AgHg3SbO6 [No. 167] by r2SCAN -> electron effective mass m* 0.70 m0
scandium gallium telluride Sc6GaTe2 [No. 189] by r2SCAN -> Fermi-level density of states g(E_F) in the presence of SOC 0.41 per eV per atom
BaCaRh2N2 [P-4m2] by r2SCAN -> elastic shear modulus 47.9 GPa, E 125 GPa, ν 0.31, density 6.20 g/cm³, bulk modulus B 96.9 GPa, universal anisotropic index 2.4
calcium cerium hafnium phosphide Ca3Ce2HfP6 [No. 12] by r2SCAN -> energy above the ground-state hull 13 meV per atom, E_coh 4.90 eV/atom, density 4.52 g/cm³, heat of formation with spin-orbit effects included -1.494 eV/atom
FeTa2F12 [P-1] by r2SCAN+U+rVV10 -> electron effective mass m* (in-plane) 14 m0, n-type DOS effective mass 7.8 m0, effective density of states for electrons at T = 300 K 5.4e+20 cm⁻³, CB1–CB2 separation within the CBM spin channel 0.01 eV, absolute energy difference between the majority- and minority-spin conduction band edges 0.11 eV, hole mass 44 m0
Ti6Mn5Ir intermetallic [No. 71] by r2SCAN -> Ti 3d partial density of states at the Fermi level per eV per Ti atom 0.41, Mn 3d partial density of states at the Fermi level per eV per Mn atom 0.80, Ir 5d partial density of states at the Fermi level per eV per Ir atom 0.14
ScZrAl4 intermetallic [No. 216] by r2SCAN -> nearest-neighbour Al–Al distance 2.66 Å, first-neighbor distance r(Sc–Al) 3.12 Å, first-neighbor distance r(Zr–Al) 3.12 Å
vanadium chromium carbide V2Cr2C3 [No. 12] by r2SCAN -> 46 component of the elastic stiffness tensor in Voigt notation -8.2 GPa